DFT results

With SevenNet-0 (machine-learned potential), we obtain for Cr$_3$Sn (Pm$\bar{3}$n, cubic) a ΔH$_f$ of 0.12 eV per atom. Calculations on CuInSeS (Pmm2) (1 + 1 superlattice) with BEEF-vdW yield a ΔH$_f$ of -0.48 eV per atom. With HSE06, we obtain for Ag$_2$SnAsS$_4$ (P1, triclinic) (remark: doubtful: it includes the strain energy of another functional's geometry) a ΔH$_f$ of -0.14 eV per atom. With SevenNet-l3i5 (machine-learned potential), we obtain for FeNi$_4$ (I4/m, tetragonal) a ΔH$_f$ of -0.08 eV per atom.